formula & symmetry & theory & volume [Å3/atom] \\
\hline
InAl$_{2}$P$_{3}$ & P6$_{3}$22 & TM & 17.4 \\